First-principles data

## SnPbSSe, neutral sulfur on the selenium site in a sheet, supercell of 36 atoms
DFT-PBE results
remark: doubtful
conduction band minimum below the vacuum level: 3.28 eV